Simulation summary

[DFT-HSE06] baddeleyite-type HfO2, O-Sn pair (O(i)–Sn(Hf)): metastable trap level Et − Ev (0/1-) = 2.85 eV, metastable trap depth Ec − Et (0/1-) = 2.83 eV, metastable trap level Et − Ev (1-/2-) = 2.03 eV, metastable trap depth Ec − Et (1-/2-) = 3.66 eV, metastable trap level Et − Ev (2-/3-) = 4.99 eV, metastable trap depth Ec − Et (2-/3-) = 0.70 eV
[DFT-r2SCAN] monoclinic ZrO2 (P21/c), Ge on Zr's site next to Y on Zr's site: metastable trap level Et − Ev (1-/2-) = 3.55 eV, metastable trap level Et − Ev (2-/3-) = 3.04 eV